trigonal ZrRuP (space group P31m) by DFT-r2SCAN => a-axis length 6.449 Å, cell length c 3.805 Å
Bi2Sb2S3Te3 (space group Cm) by PBE+D3(BJ) => a-axis length 7.164 Å, unit cell dimension b 4.135 Å, cell length c 19.21 Å, theoretical density 6.710 g/cm³, mean NN distance 2.909 Å, average distance from S to its 3 nearest neighbors 2.870 Å